{"formula": "Eu₂F₅", "sg": "#15", "xc": "r²SCAN", "minimum Eu–F interatomic distance [Å]": 2.36}
{"formula": "RuCrO₄", "sg": "#65", "xc": "r2SCAN+U", "minimum Cr–O interatomic distance [Å]": 1.93, "minimum Ru–O interatomic distance [Å]": 1.94}